With r2SCAN with semicore states, we obtain for an O atom (bonded to 2 In and 1 Zn at 1.94 to 2.10 Å) (the higher in coupling of 2 such) in amorphous InGaZnO4 (cooled at 3 K/ps) (defect-free, quenched sample 3) (remark: such values missed their lab check; a learned potential made the glass) a ¹⁷O NMR quadrupolar coupling parameter C_Q of 5.79 MHz.
Calculations on the isolated neutral Li–Ir diatomic system (lowest-lying state found, measured from the free-atom dissociation limit) with scalar-relativistic Hartree-Fock (remark: not checked against measurements; lacks spin-orbit coupling, which matters here) yield an interaction potential at an internuclear distance of 1.3 Å of 8.280 eV, an interaction potential at an internuclear distance of 1.4 Å of 5.629 eV, an interaction potential at an internuclear distance of 1.5 Å of 3.847 eV, an interaction potential at an internuclear distance of 1.6 Å of 2.574 eV, an interaction potential at an internuclear distance of 1.8 Å of 0.908 eV and an interaction potential at an internuclear distance of 2 Å of -0.011 eV.
Calculations on the first intermediate along the pathway for aqueous Si–O cleavage by H3PO4 in SiO2 modeled as the Si(OSiH3)(OH)F-OSiH3 cluster (3 further explicit waters, etchant at 1 mol/L, associative path; at this point: adduct) with ωB97M-V/SMD//B3LYP-D4 yield a Wiberg index of the scissile Si–O bond to the leaving group of 0.65, an IAO atomic charge at the Si centre of 1.92 e and an intrinsic atomic orbital (IAO) charge of the departing oxygen of -1.00 e.
With HSE06 on r2SCAN geometries, we obtain for an O atom (bonded to 3 In; 3.61 Å from the defect) at interstitial H (charge -1; as H on metal; nearest metals In at 1.8 Å, In at 2.0 Å, Ga at 2.8 Å, In at 3.0 Å and Ga at 3.1 Å) in a-In-Ga-O (cation ratio In:Ga = 3:1) (remark: such values missed their lab check; a learned potential made the glass; usually not the lowest form at this charge) a ¹⁷O NMR quadrupolar coupling parameter C_Q of 5.54 MHz.
With HSE, we obtain for a complex of C replacing Si and interstitial H (C_{Si}–H_{i}) in β-silicon nitride (lowest-energy configuration for each charge state) (remark: not checked against measurements) a lowest of the three principal elastic dipole components, charge -1, Fermi level pinned to the VBM (positive = lattice dilation) of -16.0 eV, an intermediate principal component of the defect elastic dipole in charge state -1, Fermi energy at the valence-band maximum, positive for a defect that expands the host of -5.0 eV and a maximum principal elastic dipole, charge -1, E_F − E_VBM = 0 (positive for expansion) of 5.0 eV.
Calculations on transfer of CH2CHCHCH2 from adsorbed Rh(CH2CHCHCH2) to the Rh(211) surface, leaving a Rh adatom with harmonic transition-state theory on RPBE//rev-vdW-DF2 (remark: the saddle is mainly another motion than the bond's breaking) yield a lg(k_fwd/s⁻¹) at 200 °C of 8.2, a lg(k_fwd/s⁻¹) at 300 °C of 9.0, a lg(k_fwd/s⁻¹) at 400 °C of 9.5 and a common logarithm of the rate constant of the back reaction in s⁻¹ per site, at 300 °C and unit coverages of 8.4.
With r²SCAN, we obtain for an O atom (bonded to 2 In and 1 Zn; to 3 In and 1 Zn without the defect; 2.22 Å from the defect) at an O vacancy (charge +2; the missing O was bonded to 4 In; nearest metals In at 2.1 Å, In at 2.5 Å, In at 2.6 Å, In at 2.7 Å and Zn at 3.6 Å) in a-InGaZnO (In:Ga:Zn = 2:1:1) (remark: such values missed their lab check; a learned potential made the glass; the sign means little, as η is near 1) a ¹⁷O NMR quadrupolar coupling parameter C_Q of -2.67 MHz and a quadrupolar asymmetry parameter η_Q of 0.97.
Calculations on the aqueous cleavage of the Si-O bond of Si(OH)2(O⁻)-OSiH3 (a cluster model of SiO2 in an alkali) by water (helped by H3PO4) (associative pathway, 3 additional explicit waters, etchant concentration 1 mol/L) with ωB97M-V/SMD//B3LYP-D4 (remark: this method missed its lab check) yield an electronic energy of the adduct (third intermediate) referenced to the infinitely separated reactants of -72.1 kJ mol⁻¹, a ΔE_el(separated reactants → TS4, Si–O scission) of -69.1 kJ mol⁻¹ and an electronic energy of the product complex relative to the isolated reactants of -106.2 kJ mol⁻¹.
Calculations on P on Al's site in α-Al2O3 in R-3c (charge -2, P relaxed off the site) with GGA-PBEsol yield a smallest eigenvalue of the on-site force-constant matrix of P of 13.6 eV/Å², a P self-force constant in the principal direction of intermediate stiffness of 13.6 eV/Å² and a maximum principal value of the onsite force-constant tensor Φ_ii of the phosphorus atom of 16.5 eV/Å².
Calculations on Au replacing Si (AuSi) in α-quartz silica in No. 154 (μ_tot(q = +1) = 2 μB, μ_tot(q = 0) = 1 μB) with r²SCAN (remark: such values missed their lab check) yield a ΔE_rel at q = 0, initial geometry q = +1 of 0.70 eV.
Calculations on a complex of B replacing Ga and F replacing N (BGa–FN) in wurtzite gallium nitride in No. 186 (charge +2, Cs symmetry, atom: the defect's B, with 3 N as neighbours) with r²SCAN yield an Einstein wavenumber ν̃_E in the stiffest direction with the remaining atoms held fixed of 812 cm^-1, a middle principal Einstein frequency of the atom with the rest of the lattice held fixed of 799 cm^-1 and a single-atom vibrational frequency in the softest direction with all other atoms frozen of 661 cm^-1.
Calculations on the gas-phase ion-pair formation e⁻ + NMe2Pr → (CH3)2NCHCH2CH3⁺ + H⁻ + e⁻ (parent molecule: N,N-dimethylpropylamine) with ωB97M-V//ωB97X-D3(BJ) (remark: not checked against measurements) yield a 0 K thermochemical threshold energy of 8.13 eV.